First-principles data

r2SCAN+U run on BaMn2(P2O7)2 in P-1 finished: computed E_gap = 1.5 eV